Calculated properties

| crystal | symmetry | case | method | remark | top zone-centre optical mode [cm^-1] |
|---|---|---|---|---|---|
| Rb₂AgInCl₆ double perovskite | #225 | - | r2SCAN+D3(BJ) | without LO-TO splitting | 305 |
| hafnium tantalum vanadium carbide HfTa₂V₃C₆ | #99 | - | PBEsol | without LO-TO splitting | 753 |
| K2PbSb2 | Ibam | - | HSE06 | without LO-TO splitting | 156 |
| iridium nickel germanide IrNiGe₄ | #123 | - | optB88-vdW | without LO-TO splitting | 225 |
| Mg2STe | R3m | +3% biaxial strain in the (0001) plane | r²SCAN | without LO-TO splitting | 341 |
| BaSrBi₂O₂Te₃ | #8 | in the unit cell of BaSrBi₂O₂Se₃ | r²SCAN | without LO-TO splitting | 517 |
| magnesium cadmium mercury selenide MgCdHgSe₃ | #115 | - | PET-OMAD-S (machine-learned potential) | without LO-TO splitting | 299 |
| hafnium titanium sulfide Hf₂TiS₆ | #164 | biaxial ε_∥ = -1%, (0001) plane | rVV10 | without LO-TO splitting | 336 |